Simulation summary

Within r2SCAN+SOC, a neutral Zn-site vacancy (V<sub>Zn</sub>) (next to 4 Cd, 4 Pt and 4 Zn) in intermetallic LiPt<sub>3</sub>CdZn<sub>3</sub> (No. 115) (32-atom cell, from the pure elements) (remark: doubtful: it includes the strain energy of another functional's geometry) is found to have an E<sub>form</sub> of 0.46 eV. Within MACE-MPA-0+D3(BJ) (machine-learned potential), a neutral Al vacancy (next to 2 Cl and 4 Se) in Al2Se2ClBr (Pmm2) (under -1.2% of biaxial strain in the (001) plane (on the ordered crystal's own axes), 24-atom cell, from the pure elements) is found to have an E<sub>form</sub> of 3.03 eV. A neutral vacancy on the Lu sublattice (V<sub>Lu</sub>) in Al2 Lu1 O6 Y1 (Imm2) (pure-element reservoirs, 40-atom supercell) was studied in SevenNet-l3i5 (machine-learned potential), where its E<sub>form</sub> equals 11.97 eV. Within vdW-DF2, a neutral Sr-site vacancy (V<sub>Sr</sub>) in ordered Ba<sub>0.5</sub>Sr<sub>0.5</sub>Si<sub>2</sub> (No. 119) (30-atom cell, from the pure elements) (remark: doubtful: it includes the strain energy of another functional's geometry) is found to have an E<sub>form</sub> of 2.80 eV. Within DFT-PBEsol, a neutral Mg-site vacancy (V<sub>Mg</sub>) (6-fold site) in magnesium antimonide (No. 12) (under -2% of biaxial strain in the (10-10) plane, 30-atom cell, Mg-rich) is found to have an E<sub>form</sub> of 1.78 eV. Within MACE-MPA-0 (machine-learned potential), neutral interstitial Li (Li<sub>i</sub>) in PbSb2O6-type strontium metaantimonate (No. 162) (27-atom cell, from the pure elements) is found to have an E<sub>form</sub> of -1.44 eV. Within SevenNet-0 (machine-learned potential), a neutral O-site vacancy (V<sub>O</sub>) (next to 1 Si) in HfZrSiGeO<sub>8</sub> (No. 119) (36-atom cell, from the pure elements) is found to have an E<sub>form</sub> of 5.69 eV. A neutral C-site vacancy (V<sub>C</sub>) in WC-type tantalum carbide (No. 187) (36-atom cell, Ta-rich) was studied in DFT (LDA), where its E<sub>form</sub> equals 0.44 eV. A neutral Ge-site vacancy (V<sub>Ge</sub>) (next to 3 Ge and 1 Si) in ordered Si<sub>0.5</sub>Ge<sub>0.5</sub> (No. 40) (32-atom cell, Ge-rich) was studied in PET-MAD-S 1.6 (machine-learned potential), where its E<sub>form</sub> equals 3.06 eV. Within DFT (LDA), neutral interstitial N (N<sub>i</sub>) in γ-molybdenum monocarbide (No. 187) (36-atom cell, Mo-rich) (remark: doubtful: it includes the strain energy of another functional's geometry) is found to have an E<sub>form</sub> of 2.15 eV. Within PET-OMat-S+D3(BJ) (machine-learned potential), neutral antisite Sn on the Zr sublattice (Sn<sub>Zr</sub>) in hafnium zirconium tin sulfide (Hf<sub>2</sub>Zr<sub>2</sub>SnS<sub>10</sub>) (No. 164) (45-atom cell, from the pure elements) is found to have an E<sub>form</sub> of 3.96 eV. Within DFT-PBE, a neutral Na vacancy in Na2Ti2Sb2O (I4/mmm) (35-atom cell, from the pure elements) (remark: doubtful: it includes the strain energy of another functional's geometry) is found to have an E<sub>form</sub> of 0.70 eV.